monoclinic strontium bismuth oxide (SrBi₂O₄) [C2/m], uniaxial [001] strain of +2%, laterally clamped
functional: r2SCAN+D3(BJ)
lowest optical phonon frequency at Γ (imaginary shown as negative): 34.82 cm-1